Calculated properties

| Formula | Space group | Case | Theory | Result |
|---|---|---|---|---|
| orthorhombic ZrTaAu8 | Cmmm | - | DFT (LDA) | density of states within about 0.4 eV of the Fermi level 0.499 states/eV per atom |
| Mo2Re2S5Te2Se | Pm | - | HSE06+D3(BJ) | computed band gap 0.0 eV |
| orthorhombic Ca2PdPt5Al4 | Cmmm | - | DFT-PBEsol | volume 17 Å³ per atom |
| rhombohedral Rb5AgAs2 | R-3m | Se-for-As substitution (Se_As), substituted fraction x = 1/8 | PET-OMat-S (machine-learned potential) | substitution energy -1.2 eV |
| orthorhombic WRuO4 | Cmmm | (100)-oriented surface, 10.2-Å-thick slab | SevenNet-l3i5 (machine-learned potential) | surface energy 1.2 J/m² |
| Ba2YAuO6 | Fm-3m | - | DFT-HSE06 | computed widest gap near the Fermi level 3.392 eV; computed gap between filled and empty levels 3.392 eV |
| rocksalt InN | Fm-3m | Te-for-In substitution (Te_In), substituted fraction x = 1/16 | DFT-r2SCAN | substitution energy 3.4 eV |
| Au2Ag3 | - | (0001)-oriented film, ~12 Å thick ({111} of the parent cubic lattice), outermost Ag replaced by Li | DFT-HSE06 | computed band gap 0.0 eV |